Formula & Method & Remark & Impurity segregation energy, E(this site) − E(same site type 5.7 Å deep) [eV] \\
\hline
Br_Al in NiAl(100) (Al termination, depth 2.9 Å) & rev-vdW-DF2 & this method missed its lab check on pure metals; run without spin, though it may be magnetic & -0.34 \\